DFT-r2SCAN run on AlB3Sb4 (R3m) finished: calculated density = 5.464 g/cm3, mean nearest-neighbor separation = 2.323 Å, a-axis length = 3.853 Å, cell parameter along the c axis = 38.74 Å, average first-shell bond length around the Sb site = 2.327 Å
DFT-PBEsol run on V2PtNi3 (P4/mmm) finished: calculated density = 10.93 g/cm3, mean nearest-neighbor separation = 2.534 Å, a-axis length = 2.565 Å, cell parameter along the c axis = 10.93 Å, average distance from the Pt site to its 12 nearest neighbors = 2.617 Å
DFT-r2SCAN run on V4Re3 (R-3m) finished: calculated density = 13.16 g/cm3, mean nearest-neighbor separation = 2.604 Å, a-axis length = 4.254 Å, cell parameter along the c axis = 18.41 Å, average distance from the Re site to its 8 nearest neighbors = 2.611 Å
DFT-r2SCAN run on Pt2Ni3In4 (P3m1) finished: calculated density = 10.81 g/cm3, mean nearest-neighbor separation = 2.592 Å, a-axis length = 4.177 Å, cell parameter along the c axis = 10.43 Å, average first-shell bond length around the In site = 2.710 Å
DFT-r2SCAN run on In2Al3P4Sb (Imm2) finished: calculated density = 3.829 g/cm3, mean nearest-neighbor separation = 2.425 Å, a-axis length = 4.083 Å, b-axis length = 20.40 Å, cell parameter along the c axis = 5.791 Å, average distance from the P site to its 4 nearest neighbors = 2.473 Å
DFT-PBEsol run on Gd3SnC (Pm-3m) finished: calculated density = 8.612 g/cm3, mean nearest-neighbor separation = 2.642 Å, a-axis length = 4.879 Å, average distance from the C site to its 6 nearest neighbors = 2.440 Å; vs measured: a = 4.93 Å (cubic antiperovskite)
DFT-r2SCAN run on Ag3BiSe4 (Pc) finished: calculated density = 6.259 g/cm3, mean nearest-neighbor separation = 2.590 Å, a-axis length = 7.463 Å, b-axis length = 8.736 Å, cell parameter along the c axis = 7.380 Å, lattice angle β of the conventional cell = 110.6 degrees
DFT-r2SCAN run on Mo2RuCo (P4/mmm) finished: calculated density = 10.68 g/cm3, mean nearest-neighbor separation = 2.676 Å, a-axis length = 3.821 Å, cell parameter along the c axis = 3.748 Å, average distance from the Ru site to its 12 nearest neighbors = 2.685 Å
DFT-r2SCAN run on Ta8Pb (I4/mmm) finished: calculated density = 16.34 g/cm3, mean nearest-neighbor separation = 2.831 Å, a-axis length = 9.910 Å, cell parameter along the c axis = 3.425 Å, average distance from the Pb site to its 14 nearest neighbors = 3.135 Å
DFT-PBEsol run on K9NTe3 (Pm-3m) finished: calculated density = 2.662 g/cm3, mean nearest-neighbor separation = 3.120 Å, a-axis length = 7.759 Å, average first-shell bond length around the K site = 3.502 Å
DFT-r2SCAN run on Mg6S5Se (R3m) finished: calculated density = 2.302 g/cm3, mean nearest-neighbor separation = 2.456 Å, a-axis length = 4.037 Å, cell parameter along the c axis = 59.06 Å, average distance from the Mg site to its 4 nearest neighbors = 2.469 Å
DFT-r2SCAN run on ScWO4 (I4_1/a) finished: calculated density = 7.335 g/cm3, mean nearest-neighbor separation = 1.915 Å, a-axis length = 5.014 Å, cell parameter along the c axis = 10.55 Å, average distance from the Sc site to its 8 nearest neighbors = 2.240 Å